Computed values

compound & symmetry & system & theory & near-Fermi-level density of states (DOS, window half-width ≈ 0.2 eV) [states/eV per atom] & spin polarization P close to the Fermi level [%] & highest spin magnetic moment among all atomic sites [μ_B] & strain-induced change in total energy [meV/atom] & shear stress component [GPa] \\
\hline
MnCoSb2As2 & Pm & +3.6% shear strain between [010] and [001] & GGA-PBE & 0.444 & -34.99 & 2.291 & 3.293 & 1.564 \\